Calculated properties

At the SCAN level, CaAgN (#131) (remark: doubtful: it includes the strain energy of another functional's geometry) shows a formation energy per atom of -0.37 eV/atom.
According to PET-OMAD-S (machine-learned potential), ordered Mg$_{0.2}$Hg$_{0.8}$S (#160) has an elastic tensor component C$_{44}$ of 12.70 GPa, a VRH Poisson's ratio of 0.386, a longitudinal sound speed in the polycrystalline material of 3.412 km s⁻¹, an aggregate shear-wave velocity V$_{S}$ of 1.470 km s⁻¹ and a θ$_{D}$ from the mean sound velocity of 169.7 K.